Simulation summary

cubic In2O3 (space group Ia-3) in which I replaces 2.08% of the O atoms (9.5×10²⁰ cm⁻³), neutral dopants arranged periodically, fixed undoped r2SCAN cell, without spin-orbit interaction / LAK on r2SCAN geometries (remark: not checked against measurements) / penetration of the Fermi level into the conduction band of the impurity-free host with as many electrons in a uniform positive background 1.174 eV
HI* → H* + I* on CH2CHCHCH2-precovered Ru(0001) (2.0 CH2CHCHCH2/nm²), in-plane cell area 1.02 nm² / rev-vdW-DF2 (remark: this method missed its lab check on clean surfaces' barriers) / activation energy (Ea) relative to the adsorbed reactant state 0.13 eV / reverse barrier referenced to the products adsorbed separately 2.53 eV
perovskite (SrTiO3)_8 containing 2 Sr-site Na and 2 Ti-site Nb, single stress-free SQS cell, P1, axes apc ≤ bpc ≤ cpc / DFT-PBEsol (remark: the same calculation in PBEsol on the r2SCAN+rVV10 structure missed its lab check; functionals give different space groups) / aa component of the electronic dielectric tensor 6.02 / ε∞ along b 5.81 / high-frequency relative permittivity parallel to the c axis 5.98
intermediate of the gas-phase ligand exchange PtH2(CH3)Cp + AlH3 → PtH3Cp + AlH2(CH3), singlet state, old and new bonds both present / PBE0-D3(BJ)//ωB97X-D3(BJ) (remark: not checked against measurements) / 298 K enthalpy referenced to the isolated reactants -37.8 kJ/mol
diamond (C), Be_{C}–O_{C} complex, charge -1, spin 1/2, about Cs symmetry, nucleus: C with 4 C at 1.53 to 1.55 Å, 2.33 Å from the atom with the most spin / r2SCAN on HSE06 geometries / ∫(ρ↑ − ρ↓) dV over the atom's Voronoi cell 0.034 electrons
amorphous oxide with a metal composition of In:Ga:Zn = 1:3:6, O atom (bonded to 1 In, 1 Ga and 2 Zn at 1.92 to 2.25 Å), melt-quench model no. 6, without defects / LAK on r2SCAN geometries (remark: such values missed their lab check; a learned potential made the glass; the sign means little, as η is near 1) / ¹⁷O quadrupolar coupling constant C_Q 2.30 MHz
α-cristobalite SiO2(101) with 4.9 F per nm², then modified (O replaced by 2 F: 3.7 per nm²), recoil ejection of OSiF3 from the surface, 13.1 eV center-of-mass recoil of OSiF3 along the outward normal, with its O atom 2.54 Å below the highest atom and 1 O-Si bond to the substrate, cell area 1.63 nm², T = 0 K, one trajectory / r2SCAN molecular dynamics / largest force drawing OSiF3 back toward the surface 5.88 eV/Å / OSiF3 rise at max. force 1.27 Å / angle between the OSiF3 velocity and the surface normal at the moment of escape 23 degrees / lateral kinetic energy of OSiF3 as it clears the surface 0.27 eV / internal kinetic energy of OSiF3 at the moment of escape 0.23 eV / instantaneous kinetic energy of the substrate atoms as the OSiF3 breaks clear 2.69 eV
aqueous oxidation of the Si-H bond of Si-H on the dimer of a nine-atom cage cut from Si(100) and capped with H (a cluster model of silicon) by H2SO5, microsolvated by 3 additional waters, 1 M etchant with its components preassociated, oxidation in a single step / PBE0-D3(BJ)/SMD//B3LYP-D4 (remark: this method missed its lab check; the change with temperature is unreliable; B3LYP-D4 and ωB97M-V disagree, so the saddle may be misplaced) / common logarithm of the transition-state theory (TST) rate per bond per second with 1 molar pre-associated etchant at 80 °C -3.5 / common logarithm of the transition-state theory (TST) rate per bond per second with 1 molar pre-associated etchant at 130 °C -2.5
near-interface Si dangling bond (back-bonds to 2 Si, 1 O) with its Si replaced by P, HfSiO4 on Si(001), in the silicon, 0.7 Å away from interface 1 with HfSiO4, top (001) face / TASK (remark: one site in one model; a metastable level in HSE06; the same calculation in HSE06 missed its lab check) / (-1/-2) charge transition level above the Si VBM 0.88 eV
amorphous In-Ga-Zn oxide (In:Ga:Zn = 3:1:2), hydroxyl's O at interstitial H (charge +1) / DFT-r2SCAN (remark: such values missed their lab check; a learned potential made the glass; some sites aren't minima in HSE06; some sites include a lasting rearrangement of the glass) / average magnitude of C_Q = e²qQ/h for ¹⁷O across 29 sites 5.43 MHz / lowest absolute value of C_Q(¹⁷O) across 29 sites 2.44 MHz / largest absolute ¹⁷O quadrupole coupling constant C_Q among 29 sites 6.91 MHz / variability (1 SD) in the magnitude of the ¹⁷O QCC (C_Q) across 29 sites 1.01 MHz / ¹⁷O C_Q magnitude (mean of the 9 sites with 2 In and 1 Zn neighbors) 5.30 MHz
antipolar Pbca-ZrO2 with 12.5% of the host cations replaced by lanthanum and 6.25% by molybdenum, fully relaxed, single Zr26La4Mo2O64 SQS / DFT (LDA) (remark: not checked against measurements) / min(apc, bpc, cpc) 5.067 Å / middle pseudocubic lattice parameter 5.099 Å / long-axis lattice parameter of the pseudocubic cell 5.263 Å
ZrO2:N,Cl in the polar Pca21 orthorhombic phase, 1.56% N and 1.56% Cl anion-site substitution, free of stress, Zr32O62NCl per cell, easiest unconstrained route found for 180° polarization switching in 32 formula units / DFT (LDA) (remark: not checked against measurements) / switching barrier Eb 33.2 meV per formula unit
diffusion of the pair of substitutional Cl and a vacancy on Ru sites along the Σ7 (321)[-111] symmetric tilt grain boundary in CsCl-type RuAl / DFT-r2SCAN (remark: not checked against measurements) / energy barrier to migration along [-111] 2.91 eV / energy barrier to migration along [1-45] 2.91 eV / minimum migration barrier over directions, relative to the bulk value 0.62 eV / migration barrier in the easiest direction minus the bulk's, plus the segregation energy -1.72 eV
amorphous gallium zinc oxide with an atomic Ga:Zn ratio of 5:1, Ga atom (bonded to 5 O; 3.20 Å from the defect) at interstitial H (charge -1; as a hydroxyl; nearest metals Ga at 2.4 Å, Ga at 2.6 Å, Zn at 2.7 Å, Ga at 3.0 Å and Ga at 3.2 Å) / DFT-r2SCAN (remark: not checked against measurements; a learned potential made the glass; metals trap two of the electrons; includes a lasting rearrangement of the glass; without the cell's charged background, about 0.2 eV higher per unit of positive charge; with the core hole its sign may differ) / initial-state Ga 1s binding energy relative to the average for gallium in the defect-free film -0.36 eV / Ga 1s binding energy shift in the initial-state approximation, relative to the same atom without the defect -0.08 eV
bixbyite In2O3, Zn_{In} center, C2 In site, neutral charge state, 1 unpaired electron, 1e20 cm⁻³ defects / PBEsol (partly with r2SCAN force constants) + T-matrix and Boltzmann transport (remark: the same calculation in r2SCAN missed its lab check; leaves out scattering by the defect's spin or reorientation; the change in the bonds probably reaches beyond the atoms calculated; sensitive to a small gap between the defect's levels) / phonon heat conductivity at a temperature of 200 K 19.4 W/(m K) / phonon heat conductivity at a temperature of 400 K 8.72 W/(m K) / phonon heat conductivity at a temperature of 600 K 5.87 W/(m K)
columnar-ordered Y-substituted wurtzite AlN (Y on 16.7% of cation sites, filled columns parallel to the c axis), free of stress, Al40Y8N48 per cell, easiest unconstrained route found for 180° polarization switching in 48 formula units / HSE06 on r2SCAN+rVV10 geometries (remark: not checked against measurements) / switching barrier Eb 73.0 meV per formula unit